Simulation summary

With r2SCAN+rVV10 on rescaled rev-vdW-DF2 geometries, we obtain for a single Ru_Al defect in the first atomic layer of IrAl(110) (Al/Ir termination) (remark: the same calculation in rev-vdW-DF2 missed its lab check on pure metals) a substitution energy (Ru taken from solid Ru, Al returned to solid Al) of 3.50 eV and a segregation energy (from the like site 4.4 Å deep, negative if this site is favored) of -0.92 eV.
With r2SCAN ΔSCF on r2SCAN+rVV10 geometries, we obtain for an N atom (bonded to H and 2 C, and to Si of the surface) of intact adsorbed HNEt2 on clean NiSi(010) surface (indexed in Pnma with b as the shortest axis) (adsorbate coverage of 0.89 per nm²) (remark: its lab check passed, but had no case like this; the thin slab distorts; the surface is metastable, as it has a lower form) a core-level N 1s binding energy (from the Fermi level, calibrated to one measured line) of 400.70 eV.
Calculations on the gas-phase dissociation SiMeF3 → SiMeF2 + F with CCSD(T)//ωB97X-D3(BJ) (remark: not checked against measurements) yield a bond dissociation energy at 0 K of 7.12 eV.
With scalar-relativistic CCSD(T), we obtain for the Kr + Zr system (two neutral atoms in free space) (lowest-lying state found, measured from the free-atom dissociation limit) (remark: not checked against measurements) an interaction energy (0.4 Å apart) of 4238.0 eV, an interaction energy (0.45 Å apart) of 3089.3 eV, an interaction energy (0.5 Å apart) of 2251.6 eV, an interaction energy (0.6 Å apart) of 1207.6 eV, an interaction energy (0.7 Å apart) of 709.6 eV and an interaction energy (0.8 Å apart) of 448.2 eV.
With DFT-r2SCAN, we obtain for O migration by the interstitial mechanism in Pt (Fm-3m) (at the highest saddle for diffusion in three dimensions, O next to 4 Pt) (remark: run without spin, though r2SCAN would give the crystal moments) a vibrational energy ħω of O in the fixed host (lower of two modes across the path) of 50 meV and a vibrational energy ħω of O in the fixed host (higher of two modes across the path) of 73 meV.
With r2SCAN+rVV10, we obtain for B2H6 adsorbed on bare InP(110) (coverage 0.68 per nm², intact) (remark: this method missed its lab check) an adsorption energy (negative if bound) of -0.38 eV.
Calculations on C6H6 on the Si-terminated (021) facet of TiSi2 in the C49 structure (axis convention a < c < b) with optB88-vdW//rev-vdW-DF2 (remark: the same calculation in rev-vdW-DF2 missed its lab check) yield an adsorption energy (negative if bound) of -0.58 eV and a formation energy (against CH4(g) and H2(g)) of 5.69 eV.
With HSE06 on r2SCAN geometries, we obtain for an extra magnesium atom in fluorosilicate glass (SiOF) with F content of 7% (defect charge +2, EF at mid-gap, mean over cells (lowest-energy site in each)) (remark: not checked against measurements; the glass is a bond-switching model) a solution energy (against a free Mg atom) of -2.00 eV.
With r2SCAN ΔSCF on HSE06 geometries, we obtain for an Al atom (bonded to 4 O at 1.77 to 1.89 Å; 1.5 Å into the amorphous Al2O3 from the interface at the C face (000-1) of 4H-SiC) in a stack of Al2O3/4H-SiC(0001) (remark: atoms' shifts narrowly missed their lab check; one small model of the interface; the frozen core made Al's shifts 12% off in test molecules) a core-level Al 2p binding-energy shift (relative to the mean line inside the amorphous Al2O3) of 0.98 eV.
Calculations on the etch step (*Si)2(*SiH)GeF + HF(g) + H2O(g) → (*Si)(*SiH)GeF2 + *SiH + H2O(g) (HF breaking the Ge-Si back bond, with H2O as the proton's relay; Ge in place of the reacting Si atom) on Si(100)-(2×1) surface with every surface dimer terminated by one H per atom (surface unit cell of 1.18 nm²) with HSE06-D3(BJ)//r2SCAN+rVV10 (remark: r2SCAN+rVV10 missed its lab check on barriers) yield an activation barrier (from the adsorbed state) of 2.02 eV, a transition-state energy (relative to the separated reactants) of 1.08 eV and a reverse barrier (from the adsorbed products) of 1.33 eV.
Calculations on an In atom (bonded to 6 O; to 5 O without the defect; 2.89 Å from the defect) at an O vacancy (charge +2; the missing O was bonded to 3 In; nearest metals In at 2.2 Å, In at 2.9 Å, In at 3.0 Å, Zn at 3.1 Å and Ga at 3.6 Å) in a-In–Ga–Zn–O with cation ratio In:Ga:Zn = 2:1:2 with HSE06 on r2SCAN geometries (remark: such values missed their lab check, which had only other elements; a learned potential made the glass) yield a quadrupole coupling C_Q of ¹¹⁵In of -373 MHz.
With r2SCAN+rVV10, we obtain for the reaction Ge2H6(g) → GeH3* + GeH3* (dissociative adsorption; GeH3 goes to the Si atom and GeH3 to the C atom) at the two atoms of one dimer (bare Si and bare C) on hydrogen-passivated (2×1) reconstruction of the silicon (001) surface, outside the reaction site (surface cell area 2.36 nm²) (remark: this method missed its lab check on barriers; other bonds change too; the product isn't quite the equation's) a reverse barrier of 1.14 eV.
With HSE06 (partly with r2SCAN force constants) + T-matrix and Boltzmann transport, we obtain for a substitutional As impurity at the P site (As_P) in zinc-blende BP (N_defect = 1E+20 cm-3, zero defect charge) (remark: the same calculation in r2SCAN missed its lab check) a lattice thermal conductivity at 300 K (with only the defect's mass change) of 222 W/(m K) and a lattice thermal conductivity at 300 K (with only the defect's force-constant change) of 516 W/(m K).
Calculations on a surface Ga atom (bonded to 5 O; 2.1 Å below the adsorbate-free surface's top heavy atom) beside intact adsorbed InCl3 on am-InGaZnO4 with a surface OH concentration of 6.9 per nm² (adsorbate coverage of 0.86 per nm²) with PBEsol ΔSCF on r2SCAN+rVV10 geometries (remark: its lab check passed, but had no case like this; one small patch, and a learned potential made the glass; the surface is metastable, as it has a lower form; partly dissociated, with a bond stretched by over 18%; a bond of the surface opens) yield a core-level Ga 2p3/2 binding-energy shift (relative to the substrate's own line) of 0.14 eV.
With r2SCAN+rVV10//rev-vdW-DF2, we obtain for the reaction Mo(CH2CHCH2)Cp(CO)2(g) + 4 HCHO(g) → Mo(s) + 4 C2H2(g) + 6 CO(g) + 5 H2(g) (remark: this method missed its lab check, putting depositions too far uphill) an electronic reaction energy of 13.52 eV, a reaction free energy with each gas at 1 bar (200 °C) of 5.31 eV, a reaction free energy with each gas at 1 bar (300 °C) of 3.88 eV and a reaction free energy with each gas at 1 bar (400 °C) of 2.45 eV.
Calculations on zinc and zirconium co-doped zinc blende AlN, 4.17 at.% Zn and 4.17 at.% Zr on the cation sublattice (fully relaxed Al44Zn2Zr2N48 supercell, one special quasi-random structure) with DFT-PBEsol (remark: not checked against measurements) yield an energy relative to the wurtzite phase of 55.8 meV per formula unit.
Calculations on an O atom (neighbours Zn at 1.91 Å (which has 4 O), In at 2.02 Å (6 O), In at 2.03 Å (6 O)) in a-In–Ga–Zn–O with cation ratio In:Ga:Zn = 3:1:1 (defect-free, melt-quenched sample 1, broadened by 1 eV, energy scale aligned to the experimental peak of ZnO) with r2SCAN with a full core hole (remark: not checked against measurements; a learned potential made the glass) yield a peak cross-section of the O K-edge absorption (1st of 4 peaks) of 0.89 Mb, a peak cross-section of the O K-edge absorption (2nd of 4 peaks) of 0.70 Mb, a peak cross-section of the O K-edge absorption (3rd of 4 peaks) of 0.59 Mb and a peak cross-section of the O K-edge absorption (4th of 4 peaks) of 0.46 Mb.
Calculations on the reaction Rh(CH3C(O)CHC(CH2)O)(cod)* → Rh(cod)* + CH3C(O)CHC(CH2)O* on Rh(211) (cod: 1,5-cyclooctadiene) with r2SCAN+rVV10//rev-vdW-DF2 (remark: the same calculation in rev-vdW-DF2 missed its lab check; the slab's lower magnetic state isn't used) yield an activation barrier from the adsorbed reactant of 0.83 eV.
Calculations on the reaction O-H* + MoO2Cl2 → O-MoO2Cl* + HCl at a full inhibitor layer of acetic acid (bound by AcOH + OH* → C2H3O2* + H2O; 5.4 per nm²), less one molecule per cell, on amorphous Al2O3 with 7.2 OH per nm² (1.11 nm² cell) with optB88-vdW//r2SCAN+rVV10 (remark: not checked against measurements; one patch of a glass that a learned potential made; the reference layer relaxed to a lower form; the slab has a lower form) yield a transition-state energy (relative to the separated reactants) of 0.20 eV, an activation barrier (from the adsorbed state) of 1.33 eV, a reaction energy (from the separated reactants to the adsorbed products) of -0.36 eV and a reaction energy (from the separated reactants to the separated products) of 0.11 eV.
Calculations on wurtzite Al0.75Sc0.25N containing 16.7 at.% yttrium relative to total cations ((0001) film, -3% biaxial strain, one Al28Sc12Y8N48 SQS, single-domain) with DFT (LDA) (remark: not checked against measurements) yield an elastic constant C11 of 268 GPa, an elastic constant C12 of 157 GPa, an elastic constant C13 of 137 GPa, an elastic constant C33 of 232 GPa and an elastic constant C44 of 63 GPa.
Calculations on a surface N atom (bonded to 2 H and Si, and to Hf of the adsorbate; donating an H bond to N; level with the adsorbate-free surface's top heavy atom) beside the adsorbed product of the step N-H* + Hf(NMe2)4 → N-Hf(NMe2)3* + HNMe2 on NH2- and NH-covered beta-phase Si3N4(10-10) (4.5 and 4.5 per nm², respectively) (adsorbate coverage of 0.76 per nm²) with r2SCAN ΔSCF on r2SCAN+rVV10 geometries (remark: its lab check passed, but had no case like this; the product may have lower forms) yield a core-level N 1s binding energy (from the vacuum level of the adsorbate-free surface, calibrated to one measured line) of 402.64 eV, a core-level N 1s binding-energy shift (relative to the substrate's own line) of 1.29 eV, an initial-state part of the N 1s shift (relative to the substrate's own line) of 0.69 eV and a final-state (screening) part of the N 1s shift (relative to the substrate's own line) of 0.60 eV.
Calculations on gaseous TaO2I (name: iododioxotantalum) with r2SCAN-D4//ωB97X-D3(BJ) (remark: not checked against measurements) yield a vertical ionization energy of 9.81 eV, an adiabatic ionization energy of 9.67 eV and an adiabatic electron affinity of 2.79 eV.
Calculations on an O atom (bonded to 4 In; 3.01 Å from the defect) at interstitial H (charge -1; as H on metal; nearest metals In at 1.8 Å, In at 2.0 Å, In at 3.1 Å, In at 3.4 Å and In at 3.4 Å) in non-crystalline In2O3 with LAK on r2SCAN geometries (remark: such values missed their lab check; a learned potential made the glass; usually not the lowest form at this charge; includes a lasting rearrangement of the glass) yield a quadrupole coupling C_Q of ¹⁷O of -1.95 MHz.
Calculations on a free-standing (100) film of 8 cation layers cut from rock salt (Fm-3m) MgO (2×2 cell, with 4 HF taken up on each face per 35 Å² cell) with one-shot HSE06 on r2SCAN+rVV10 orbitals and geometries (remark: this method missed its lab check; it may have no barrier to the lower form; sensitive to the arrangement of H; only metastable; the k-mesh can miss a band edge) yield an ionisation energy (from the bulk band edge, face with the higher vacuum level) of 9.50 eV and an ionisation energy (from the bulk band edge, face with the lower vacuum level) of 7.13 eV.
With DFT-HSE06, we obtain for N-doped amorphous In-Zn-O (one N_O, In:Zn = 1:3) (site: O, original first shell: 3 Zn at 1.95/1.98/2.01 Å + 1 In at 2.22 Å) (remark: a learned potential made the glass; not checked against measurements, and a related check on crystals missed; one site in one model) a transition level above valence band (+1/-1) of 0.94 eV.
With r2SCAN-D4/SMD//B3LYP-D4, we obtain for the aqueous cleavage of the Si-O bond of SiF3-OSi(OH)3 (a cluster model of SiO2) by F⁻ with NH4⁺ (3 further explicit waters, etchant at 1 mol/L, its parts already together, associative path) (remark: this method missed its lab check; the change with temperature is unreliable) a log10 of the Eyring rate per bond in s⁻¹ (80 °C, 1 mol/L of preassociated etchant) of 8.0.
Calculations on a substitutional Y impurity at the Sn site (Y_Sn) in tetragonal rutile SnO2 with DD-RSH-CAM (remark: a lower state may be missing; this method missed its lab check on levels) yield an emission width at 300 K (electron capture at charge 0) of 0.71 eV.
With TASK, we obtain for V_O near the a-Al2O3/a-InGaZnO4 interface (1.5 Å from interface 1 on the amorphous InGaZnO4 side) (remark: one site in one model; shallow levels aren't counted; a nearby site is lower; a lower state of another sort isn't counted; the carrier is trapped on other atoms nearby; a lower structure may be missing) a stable charge with the Fermi level at the VBM of amorphous InGaZnO4 of 2 e and a stable charge with the Fermi level at the CBM of amorphous InGaZnO4 of 0.00 e.
With harmonic transition-state theory on RPBE//rev-vdW-DF2, we obtain for Al–ligand bond scission in Al(N(CH3)2)Cl* yielding AlCl* and N(CH3)2* on the Al/Sc-terminated (111) surface of Al3Sc a log10 of the forward rate constant in s⁻¹ (200 °C) of 7.5, a log10 of the forward rate constant in s⁻¹ (300 °C) of 8.5, a log10 of the forward rate constant in s⁻¹ (400 °C) of 9.2 and a log10 of the backward rate constant in s⁻¹ (300 °C, per site at unit coverages) of 10.9.
Calculations on the aqueous oxidation of the Si-Si bond of Si(OSiH3)3-SiH3 (a cluster model of silicon under its native oxide) by H2O2 (oxidation by a one-step mechanism, 1 mol dm⁻³ etchant, 3 explicit water molecules added) with r2SCAN-D4/SMD//B3LYP-D4 (remark: this method missed its lab check) yield a Gibbs energy barrier at 25 °C (largest rise from the reactants or any minimum reached first) of 58.2 kJ/mol and a log10 of the Eyring rate per bond in s⁻¹ (25 °C, 1 mol/L of etchant) of 2.6.
Calculations on Al(C2H5)3F on the Al/Rh-terminated (110) surface of RhAl with optB88-vdW//rev-vdW-DF2 (remark: the same calculation in rev-vdW-DF2 missed its lab check; a bond is so stretched that an adsorbate may be little more than its pieces) yield a formation energy (against Al(s), CH4(g), HF(g) and H2(g)) of 1.13 eV.
Calculations on L10 NbIr (relaxed using the r2SCAN functional) with r2SCAN + Boltzmann transport with a constant mean free path (remark: not checked against measurements; the lattice has imaginary phonons at 295 K in one or more functionals) yield a transverse orbital magnetoresistance Δρ/ρ (averaged over three axes, with field times mean free path at 100 T nm) of 0.41 %, a transverse orbital magnetoresistance Δρ/ρ (averaged over three axes, with field times mean free path at 1000 T nm) of 13 %, a longitudinal orbital magnetoresistance Δρ/ρ (averaged over three axes, with field times mean free path at 100 T nm) of 0.16 % and a longitudinal orbital magnetoresistance Δρ/ρ (averaged over three axes, with field times mean free path at 1000 T nm) of 6.0 %.